WC run on Nb2SrBaO6 (Fm-3m, no. 225) (remark: doubtful: it includes the strain energy of another functional's geometry) finished: alloy formation enthalpy from the Pm-3m parent compounds BaNbO3 and SrNbO3 = 3.096 meV per atom